Task: estimate the r2SCAN meta-GGA result for HgCd2ZnTe4 (space group I-4).
Answer: volumetric mass density 6.205 g/cc, ⟨d_NN⟩ 2.726 Å, unit-cell parameter a 6.451 Å, cell parameter along the c axis 12.87 Å and average of the 4 shortest interatomic distances from the Hg site 2.841 Å

Task: estimate the PBEsol+SOC result for InZn (space group No. 227) (remark: doubtful).
Answer: mean magnitude of the group velocity on the Fermi surface 12.56 10⁵ m/s